Simulation summary

amorphous HfO2/amorphous InGaZn4O7 heterostructure, Zn atom (bonded to 4 O at 1.91 to 2.07 Å; 2.3 Å from the defect's centre; 1.5 Å into the amorphous HfO2 from the interface) at an O vacancy (charge +2; 3.1 Å into the amorphous HfO2 from the interface) in a stack | PBEsol ΔSCF on HSE06 geometries (remark: atoms' shifts narrowly missed their lab check; one small model of the interface; includes a wider rearrangement of the stack; includes this model's interface dipole) | Zn 2p CLS vs. mean BE inside defect-free a-InGaZn4O7: 0.27 eV | Zn 2p core-level shift in the initial-state approximation, relative to the average for atoms inside the amorphous InGaZn4O7 in the absence of the defect: 0.28 eV | Zn 2p final-state shift, referenced to the mean peak position in the interior of the pristine amorphous InGaZn4O7: -0.01 eV
gas-phase dissociative ionization e⁻ + LaCl3(PMe3) → LaCl2(PMe3) + Cl⁺ + 2 e⁻ | B2GP-PLYP-D3(BJ)//ωB97X-D3(BJ) (remark: not checked against measurements) | reaction threshold energy from thermochemistry at 0 K: 18.56 eV
bond-breaking step CH3CH(CH3)OH* → CH3CH(CH3)O* + H* on fluorine-precovered ruthenium (0001), 11.8 F nm⁻², slab cell with a surface area of 1.02 nm² | harmonic transition-state theory on rev-vdW-DF2 (remark: this method missed its lab check on clean surfaces' barriers; may be too fast, as any rise to the separated fragments isn't counted) | log10 of the forward rate constant in s⁻¹ at 200 °C: -7.2 | log10 of the forward rate constant in s⁻¹ at 300 °C: -3.5 | log10 of the forward rate constant in s⁻¹ at 400 °C: -1.0 | log10 of the probability of reaction per impinging gas molecule at 300 °C, provided the layer does not block it: -8.2
MoH2Cp2/purge/O2/purge/H2/purge recipe for thermal ALD of Mo on Mo(111), doses: 10 Pa for 2 s then 100 Pa for 10 s then 100 Pa for 10 s, with 5 s purges | a mean-field microkinetic model on rev-vdW-DF2 (worse than guessing on published processes) (remark: this model missed its lab check; the precursor already loosens a ligand as it lands; the model has no sink for the precursor's carbon, so any that stays limits growth; no sign that the precursor is stable; saturation is unsure, as dense layers rebuild the surface; rests on which adsorbates are assumed to crowd each other; the precursor may go on decomposing, so the real window may end far lower; the film may be impure) | upper temperature limit of the ALD window (scanned from 50 to 400 °C): 400 °C
zinc-blende ZnSe in F-43m, Al on Zn's site next to N on Se's site, charge 0, C3v symmetry | PBEsol at r²SCAN's lattice | Al-N bond distance at the defect in the 64-site cell with one k-point: 1.871 Å
zinc blende GaP, V_{Ga}–S_{P} complex, charge 0, spin 1, about C3v symmetry, nucleus: Ga with 4 P at 2.36 to 2.37 Å, 4.63 Å from the atom with the most spin, mean of 3 alike | PBEsol on HSE06 geometries (remark: the isotropic part lacks core polarization) | isotropic hyperfine parameter a(⁶⁹Ga): -4.57 MHz | ⁶⁹Ga anisotropic hyperfine parameter b (A∥ = a + 2b): -0.12 MHz
Ge DB backed by three Ge atoms near the Ge(001)/HfO2 interface, 0.7 Å into the Ge from interface 2, the lower (001) face of Ge against HfO2, total charge +1, reaction: Ge-H → bare Ge + H in a nearby bond | HSE06 (remark: one path at one site in one model; an end point may not be fully relaxed; the path dips below its end; a carrier stays in the bands, so the reacting atoms have another charge; not checked against measurements) | barrier height for the reverse reaction: 0.34 eV | energy difference between final and initial states, E_f − E_i: 1.33 eV
Si(100)-2×1 fully terminated by H–Si–Si–H dimers, reaction Si-H* + SiMe3(NHSiMe3) → Si-NHSiMe3* + SiHMe3 (ligand's swap with surface hydrogen), A_cell = 1.18 nm² | HSE06-D3(BJ)//r²SCAN+rVV10 (remark: its k-points omit Γ, so the gap may be too wide) | position of the reacted slab's lowest empty electronic state relative to E_vac after release of any product gas: -3.03 eV
gaseous SnCl3(NC4H8), name: trichloro(pyrrolidino)tin | G0W0@ωB97X-D3(BJ)//ωB97X-D3(BJ) (remark: not checked against measurements) | BE of occupied level 2 (levels counted from the highest, degeneracies grouped): 11.8 eV | BE of occupied level 3 (levels counted from the highest, degeneracies grouped): 12.0 eV | BE of occupied level 4 (levels counted from the highest, degeneracies grouped): 12.1 eV | BE of occupied level 5 (levels counted from the highest, degeneracies grouped): 12.3 eV | BE of occupied level 6 (levels counted from the highest, degeneracies grouped): 12.6 eV | BE of occupied level 7 (levels counted from the highest, degeneracies grouped): 13.1 eV
reaction cyclo[CH(SiCl)CHCHCHCH]* → (Cp)* + SiCl* on Si/Ti-terminated Ti5Si3(0001) | r²SCAN+rVV10//rev-vdW-DF2 (remark: not checked against measurements; run without spin, with rev-vdW-DF2's change with spin added; the program warned about an electronic state) | energy of reaction with all species adsorbed separately: -0.88 eV
amorphous multicomponent oxide with In, Ga and Zn cations in a mole ratio of 2:1:2, In atom (bonded to 6 O; 3.83 Å from the defect) at two interstitial H from a split H2 (charge 0; as one H on metal and a hydroxyl; the metals nearest to either H are In at 1.9 Å, Zn at 2.4 Å, Zn at 2.4 Å, Zn at 2.5 Å and Zn at 2.5 Å) | r²SCAN (remark: such values missed their lab check, which had only other elements; a learned potential made the glass; the sign means little, as η is near 1) | ¹¹⁵In quadrupolar coupling constant C_Q: -99 MHz | EFG tensor asymmetry: 0.91
transition state in the aqueous cleavage of the Al-O bond of Al(OH)2(H2O)-OSi(OH)3 (a cluster model of a silicate of Al) by OH⁻, 3 further explicit waters, etchant at 1 mol/L, hydrolysis; at this point: Al-O breaks | ωB97M-V/SMD//B3LYP-D4 | bond order (Wiberg) of the Al–O linkage to the departing fragment: 0.17 | IAO charge on the central Al atom: 1.47 e | IAO atomic charge on the departing O atom: -0.88 e
amorphous multicomponent oxide with In, Ga and Zn cations in a mole ratio of 3:1:1, O atom (neighbours In at 2.01 Å (which has 4 O), In at 2.14 Å (5 O), In at 2.24 Å (6 O); 2.52 Å from the defect) at an O vacancy (charge 0; the missing O was bonded to 2 In and 1 Ga; nearest metals In at 1.6 Å, Ga at 1.7 Å, In at 2.2 Å, In at 3.1 Å and Zn at 3.5 Å), spectrum broadened by 1 eV, photon energies calibrated using the experimental ZnO peak | r²SCAN with half a core hole (remark: not checked against measurements; a learned potential made the glass) | O K-edge XAS peak cross-section (1st of 4 peaks): 1.24 Mb | O K-edge XANES peak height (absolute cross section, 2nd of 4 peaks): 0.77 Mb | maximum cross-section of the 3rd of 4 peaks in the O K-edge absorption spectrum: 0.58 Mb | maximum cross-section of the 4th of 4 peaks in the O K-edge absorption spectrum: 0.55 Mb
Be on Zr's site in amorphous Ni50Zr50, mean over sites | PBEsol on r²SCAN geometries (remark: not checked against measurements; a learned potential made the glass; only 2 sites gave a value) | substitution energy relative to bulk Be and bulk Zr: 0.55 eV
amorphous SiO2 (OSiMe3: 2.1 nm⁻², OH: 2.1 nm⁻²), O atom (in C4H8O; bonded to C, and to Si of the surface) of reacted butanal (turned into C5H11O (with CH3 from the slab, on Si)), adsorbate coverage of 0.69 per nm² | PBEsol ΔSCF on r²SCAN+rVV10 geometries (remark: its lab check passed, but had no case like this; one small patch, and a learned potential made the glass; the surface is metastable, as it has a lower form; other products may be lower) | O 1s core ionization energy (relative to the vacuum level of the surface with no adsorbate, calibrated using one experimental peak): 536.61 eV | O 1s binding energy shift relative to the substrate peak: -0.94 eV
GeTe in R3m, polar rhombohedral structure, in hydrostatic tension | r²SCAN (remark: on a coarse k-mesh that may miss the band edges) | E_g at σ_max(r2SCAN): 0.74 eV